DFT results

Formula  Functional  Result
dimerized surface with F–Si–CH₂–Si–Cl units  DFT (PBE)  strain and steric energy 0.57 eV per dimer; ionization energy (IE) 5.43 eV
Si–O–Si(O) dimer capped with HO (left) and OCH₃ (right) at −1% applied strain  DFT (PBE)  strain and steric energy 0.31 eV per dimer; ionization energy (IE) 4.32 eV
CH₂-bridged dimer HO–Si(O)–CH₂–Si–NH₂ subjected to +1% strain  DFT (PBE)  strain and steric energy 0.75 eV per dimer; ionization energy (IE) 4.48 eV
surface with H₃C–Si(O)(O)–O–Si–H dimers at a strain of +1%  DFT (PBE)  strain and steric energy 0.41 eV per dimer; ionization energy (IE) 4.27 eV
HO–Si(CH2)–O–Si–CCH dimers at +2% strain  DFT (PBE)  strain and steric energy 0.90 eV per dimer
Br–Si–O–Si–CN dimers at +0.5% strain  DFT (PBE)  strain and steric energy 0.61 eV per dimer; ionization energy (IE) 7.08 eV
H₂N–Si(O)–O–Si–OH surface dimer at +1% strain  DFT (PBE)  strain and steric energy 0.15 eV per dimer; ionization energy (IE) 4.39 eV
+0.5%-strained surface with H₃CO–Si(O)(O)–Si–OH dimers  DFT (PBE)  strain and steric energy 0.74 eV per dimer
HS–Si(O)(O)–CH₂–Si–F dimer on a surface strained by −1%  DFT (PBE)  strain and steric energy 0.92 eV per dimer; ionization energy (IE) 4.93 eV
surface of F–Si–Si(O)–CH₃ dimers strained by +1%  DFT (PBE)  strain and steric energy 1.08 eV per dimer
H2N–Si–NH–Si–OH dimers at −2% strain  DFT (PBE)  strain and steric energy 0.11 eV per dimer
Si–O–Si(O) dimer capped with H₃C (left) and CH₃ (right) at +1.5% applied strain  DFT (PBE)  strain and steric energy 0.76 eV per dimer; ionization energy (IE) 3.95 eV
+0.5% strained surface with H-Si(NH)-O-Si(O)-OH dimers  DFT (PBE)  strain and steric energy 1.36 eV per dimer; ionization energy (IE) 4.16 eV
NC–Si–O–Si(O)(O)–OH dimers  DFT (PBE)  strain and steric energy 0.40 eV per dimer; ionization energy (IE) 6.59 eV
dimerized Si surface functionalized as H₃CO–Si–Si–OH  DFT (PBE)  strain and steric energy 0.13 eV per dimer
F–Si–O–Si–OH dimers at −1% strain  DFT (PBE)  strain and steric energy -0.25 eV per dimer; ionization energy (IE) 5.92 eV
F-Si(O)(O)-Si-H dimer (+1% strain)  DFT (PBE)  strain and steric energy 0.65 eV per dimer; ionization energy (IE) 5.52 eV
surface composed of H₂N–Si–O–Si–NH₂ dimers  DFT (PBE)  strain and steric energy -0.08 eV per dimer; ionization energy (IE) 3.73 eV
surface with NC–Si(NH)–O–Si–Cl dimers at a strain of −1%  DFT (PBE)  strain and steric energy 1.25 eV per dimer
H₃CO–Si(O)–CH₂–Si–H dimer on a surface strained by +1.5%  DFT (PBE)  strain and steric energy 0.88 eV per dimer; ionization energy (IE) 3.59 eV
H–Si(O)(O)–O–Si–F dimer (ε = +0.5%)  DFT (PBE)  strain and steric energy 0.29 eV per dimer; ionization energy (IE) 5.31 eV
H3CO–Si–O–Si(O)–Br dimers at +1% strain  DFT (PBE)  strain and steric energy 0.56 eV per dimer; ionization energy (IE) 4.68 eV
+1%-strained surface with H₃C–Si(O)(O)–Si–OCH₃ dimers  DFT (PBE)  strain and steric energy 0.97 eV per dimer; ionization energy (IE) 3.62 eV
Si–Si dimer with H₃CO on the left atom and F on the right  DFT (PBE)  strain and steric energy 0.24 eV per dimer; ionization energy (IE) 4.96 eV
H₃C-Si-O-Si-OH surface dimer (ε = −2%)  DFT (PBE)  strain and steric energy 0.23 eV per dimer; ionization energy (IE) 3.96 eV
H₃CO-Si-O-Si-SH surface dimer (ε = +1.5%)  DFT (PBE)  strain and steric energy -0.03 eV per dimer
HO–Si(NH)–O–Si–OH surface dimer at −1% strain  DFT (PBE)  strain and steric energy 0.52 eV per dimer; ionization energy (IE) 4.47 eV
HO-Si-Si(O)-Br dimer structure (ε = +1.5%)  DFT (PBE)  strain and steric energy 0.88 eV per dimer
F–Si–NH–Si–OH dimers at −1% strain  DFT (PBE)  strain and steric energy -0.22 eV per dimer; ionization energy (IE) 5.03 eV
H₂N-Si-Si(NH)-Br dimer structure (ε = +1.5%)  DFT (PBE)  strain and steric energy 0.94 eV per dimer; ionization energy (IE) 4.69 eV
dimerized surface with H₂N–Si–CH₂–Si(O)–Cl units  DFT (PBE)  strain and steric energy 1.18 eV per dimer; ionization energy (IE) 4.73 eV
O-bridged dimer of H-terminated Si (left) and OCH₃-terminated Si(CH₂)(NH) (right)  DFT (PBE)  strain and steric energy 2.05 eV per dimer; ionization energy (IE) 3.96 eV